[r2SCAN+rVV10//rev-vdW-DF2] reaction of Ir(acac)2* with H* to form Ir(acac)* and Hacac* on the Ir(211) surface, Hacac: acetylacetone (enol), acac: acetylacetonate (remark: the same calculation in rev-vdW-DF2 missed its lab check; the path may rise further; a lower path, on which other bonds change too, may exist; the barrier may be far too high, as the path may not begin at the reactant's lowest pose; only an estimate, as no saddle converged): E_a relative to separately adsorbed reactants = 2.20 eV
[transition-state theory on r2SCAN+rVV10] clean W(110), reaction [C2H5O]* + MoCl5 → Cl* + [C2H5O]MoCl4* at a full inhibitor layer of ethanol (bound by EtOH → C2H5O* + ½ H2; 6.7 per nm²), less one molecule per cell,, 1.48 nm² surface unit cell, gas-phase pressure of 10 Pa (remark: not checked against measurements; each molecule is taken to wait as the bound ion; from a constrained structure, not a true saddle; the adsorbed precursor is ionized, so this holds only at about one per cell; the reference layer relaxed to a lower form; the top may be a constrained point on the way into the layer; with estimated vibrations): log10 of the first-order pre-exponential factor for reaction of the adsorbed species in s⁻¹ at 400 °C = 11.8, log10 k_fwd (k_fwd in s⁻¹, adsorbed reactant) at 400 °C = 5.2
[hybrid DFT (HSE06)] H_i point defect near the interface of a-HfO₂ on a-InGaZnO₄, depth of 0.5 Å in amorphous HfO₂ from interface 1, 1 O neighbor(s) in charge state +1, 1 In and 1 Zn neighbor(s) in charge state -1 (remark: one site in one model): total spin magnetic moment (q = +1) = 0.00 μB, closest-neighbor bond length of the H atom, to O, charge state +1 = 0.969 Å, intrinsic atomic orbital (IAO) partial charge of H in charge state +1 = 0.40 e
[hybrid DFT (HSE06)] bixbyite In₂O₃ in Ia3̄, defect pair of the H interstitial and C incorporated on the O sublattice, most stable geometry for each charge state (remark: not checked against measurements): transition level ε(+/-) measured from the VBM = 2.46 eV, pressure derivative of the (+1/-1) level position above the valence-band maximum = -4 meV/GPa, pressure coefficient of the (+1/-1) transition level relative to the conduction band, as depth below the CBM = 41 meV/GPa
[LAK on r2SCAN geometries] amorphous InGaZnO4 of low density (5.24 g/cm³), Zn atom (bonded to 3 O; 3.05 Å from the defect) at an O vacancy (charge +2; the missing O was bonded to 1 Ga and 2 Zn; nearest metals Zn at 2.1 Å, Zn at 3.1 Å, Zn at 3.3 Å, Zn at 3.4 Å and In at 3.4 Å) (remark: such values missed their lab check; a learned potential made the glass; includes a lasting rearrangement of the glass): C_Q (e²qQ/h) of ⁶⁷Zn = -50.5 MHz
[r2SCAN+rVV10//rev-vdW-DF2] Al(N(CH3)2)2(iPr-amd) adsorbed on Al/Co-terminated CoAl(110), iPr-amd: N,N'-diisopropylacetamidinate (remark: the same calculation in rev-vdW-DF2 missed its lab check; the slab's lower magnetic state isn't used): E_ads (negative if bound) = -2.08 eV, E_form using solid Al and CH₄, NH₃ and H₂ gases as references = 8.07 eV
[scalar-relativistic r2SCAN] isolated neutral Mg–Pt atom pair, energetically lowest electronic state obtained: energy gap between the two lowest electronic configurations found at 1.3 Å = 0.49 eV, energy gap between the two lowest electronic configurations found at 1.4 Å = 0.96 eV, energy gap between the two lowest electronic configurations found at 2 Å = 0.81 eV, energy gap between the two lowest electronic configurations found at 2.2 Å = 0.36 eV
[r2SCAN+rVV10] substrate-free Hf₀.₅Zr₀.₅O₂ film 8 cation layers thick, cut parallel to the (1̄11) plane of the monoclinic P21/c crystal, layer-by-layer Hf/Zr alternation, 4 O per surface exchanged for F (2 F per O) in a 44 Å² cell (remark: not checked against measurements): mean cation Bader charge Q_B in cation layer 7 from the higher-vacuum-level side = 2.68 e, mean cation Bader charge Q_B in cation layer 8 from the higher-vacuum-level side = 2.73 e
[LDA on r2SCAN+rVV10 geometries] O–H⁺ bonded proton at the (010)-plane 180° domain wall in Pca2₁ orthorhombic HfO₂, tetragonal mode in phase across the wall, in-register polar layers, +1 charge state, defect position (0.25, 0.25, 0.25) in nonpolar parent cell units, O site of coordination number 4, one defect every 53 Å² of wall, non-crossing wall motion (O within its cation tetrahedron) (remark: not checked against measurements): activation energy for motion of an equal area of pristine domain wall = 0.191 eV
[HISS + one-dimensional multiphonon theory with HSE06 coupling] wurtzite AlN in P6₃mc, defect pair of an Al-site vacancy and Be incorporated on the Al sublattice, M_tot = 1 μ_B at q = +1, M_tot = 0 μ_B at q = 0, metastable state at q = 0 (remark: the same atoms are lower as another defect; from an extrapolated curve; depends on where the coupling is taken; such values missed their lab check badly, and real capture can be far faster): hole capture cross section by direct multiphonon emission at 300 K for the defect in charge state 0 = 1.1e-18 cm²
[RPBE] oxygen vacancy (V_O) close to the interface between amorphous HfO₂ and amorphous In₂O₃, 2.6 Å into the amorphous In2O3 from interface 2, total charge 0, reaction: the O vacancy + H2 → 2 H on its cations (remark: one path at one site in one model; may include a change elsewhere in the stack; not checked against measurements): backward barrier = 0.89 eV
[r2SCAN ΔSCF] amorphous indium zinc oxide with an atomic In:Zn ratio of 2:1, Zn atom (neighbours O at 1.89, 1.97, 1.99 and 2.12 Å; nearest metal In at 3.10 Å), no defects, quench #2 (remark: not checked against measurements; a learned potential made the glass): ΔE_B(Zn 2p) with respect to the pristine-film Zn average = -0.28 eV
[optB88-vdW//rev-vdW-DF2] N₂H₄/ε-TaN(101̄1) (N-terminated surface) (remark: the same calculation in rev-vdW-DF2 missed its lab check): E_ads (negative if bound) = -2.05 eV, reaction energy of formation from gaseous NH₃ and gaseous H₂ = -0.17 eV
[binary-encounter-Bethe (BEB) theory on Hartree-Fock orbitals with an ωB97M-V threshold] gaseous CaF2, name: calcium difluoride (remark: not checked against measurements): Maxwellian electron-impact ionization rate coefficient at T_e = 2 eV = 6.4e-17 m³/s, Maxwellian electron-impact ionization rate coefficient at T_e = 3 eV = 6.9e-16 m³/s, Maxwellian electron-impact ionization rate coefficient at T_e = 5 eV = 5.3e-15 m³/s, Maxwellian electron-impact ionization rate coefficient at T_e = 10 eV = 3.1e-14 m³/s
[scalar-relativistic r2SCAN] isolated neutral Mo–Pb atom pair, lowest-lying state found, measured from the free-atom dissociation limit (remark: not checked against measurements; lacks spin-orbit coupling, which matters here): interaction energy at a separation of 1.8 Å = 10.40 eV, interaction energy at a separation of 2 Å = 3.344 eV, interaction energy at a separation of 2.2 Å = 0.362 eV, interaction energy at a separation of 2.4 Å = -0.753 eV, interaction energy at a separation of 2.6 Å = -1.242 eV
[r2SCAN+rVV10] Gd-substituted, oxygen-deficient TiO₂ (α-PbO₂ type, 2 Ti replaced and 1 O removed per 12 f.u.), space group P1, fully optimized lattice, most stable atomic arrangement found (remark: not checked against measurements; the α-PbO2-type cell is partly reconstructed; the α-PbO2-type cell's phonons weren't tested): shortest unit-cell edge = 4.650 Å, median of the lattice constants a, b and c = 5.045 Å, longest unit-cell edge = 5.600 Å, formula-unit volume = 32.79 Å³, maximum atomic displacement from ideal positions = 0.78 Å
[RPBE] cubic Ni in Fm3̄m, neutral single vacancy, FM spin configuration (remark: not checked against measurements): ΔE_f = 1.36 eV [measured: Ni (Fm-3m): vacancy formation energy 1.65 eV (monovacancy, trapping model analysis, positron annihilation)]
[transition-state theory on optB88-vdW//r2SCAN+rVV10] a-Al₂O₃ with a surface OH coverage of 7.2 per nm², Mo(CO)6 adsorbed on a full inhibitor layer of CF3COOH (bound by CF3COOH + OH* → C2O2F3* + H2O; 3.6 per nm²), 1.11 nm² surface unit cell, gas-phase pressure of 10 Pa (remark: not checked against measurements; one patch of a glass that a learned potential made; the slab has a lower form; with estimated vibrations): log10 θ_mol,eq (fractional, non-reactive) at 250 °C = -5.7
[DFT-PBEsol] FeSi-type AlPd (remark: not checked against measurements): A_FS (sum of spin-up and spin-down) = 16.2 Å⁻², average Fermi velocity = 6.28 ×10⁵ m/s, density of states at the Fermi level = 0.253 states/(eV atom)
[DFT (r2SCAN)] non-crystalline In–Ga–Zn oxide with [In]:[Ga]:[Zn] = 3:2:1, O atom (bonded to 1 In, 2 Ga and 1 Zn; 3.50 Å from the defect) at interstitial H (charge -1; as a hydroxyl; nearest metals Ga at 2.4 Å, In at 2.8 Å, In at 2.9 Å, In at 3.1 Å and Ga at 3.1 Å) (remark: such values missed their lab check; a learned potential made the glass; metals trap two of the electrons, and in HSE06 such forms are almost never as stable as charge +1; includes a lasting rearrangement of the glass): ¹⁷O QCC (C_Q) = -2.40 MHz, electric field gradient asymmetry parameter = 0.50
[ωB97X-D3(BJ)] gaseous PbS2, name: lead disulfide: harmonic frequency ω_1 (of 4 modes, lowest first) = 98 cm^-1, harmonic frequency ω_2 (of 4 modes, lowest first) = 98 cm^-1, harmonic frequency ω_3 (of 4 modes, lowest first) = 441 cm^-1, harmonic frequency ω_4 (of 4 modes, lowest first) = 507 cm^-1
[DD-RSH-CAM] As2Se3 in C2/m, interstitial N (remark: this charge state isn't settled): minimum N–As interatomic distance in charge state +3 = 1.82 Å, minimum N–Se interatomic distance in charge state 0 = 1.79 Å, minimum N–Se interatomic distance in charge state -1 = 1.81 Å
[DFT (r2SCAN)] oxygen vacancy (V_O) close to the interface between amorphous ZrO₂ and amorphous Al₂O₃, 0.1 Å into the amorphous Al2O3 from interface 1, total charge +1, reaction: H in the O vacancy → the vacancy + H on a nearby anion (remark: one path at one site in one model; only H's modes are counted; not checked against measurements): change in forward barrier height due to zero-point energy, for hydrogen = -0.048 eV, ZPE correction to E_a,fwd with D in place of H = -0.034 eV, ZPVE correction to the reverse reaction barrier with H = -0.136 eV, zero-point vibrational energy correction to the reverse activation barrier, deuterium isotope = -0.096 eV, change in reaction energy due to zero-point energy, for hydrogen = 0.088 eV, difference in zero-point energy between products and reactants, with deuterium = 0.062 eV
[scalar-relativistic PBE0] an isolated pair of neutral Na and Mo atoms, lowest electronic state found, classical scattering by the repulsive part of the potential, by centre-of-mass energy (remark: not checked against measurements): transport cross section at 100 eV = 3.47 Å², transport cross section at 300 eV = 1.92 Å², transport cross section at 1000 eV = 0.953 Å², transport cross section at 3000 eV = 0.447 Å²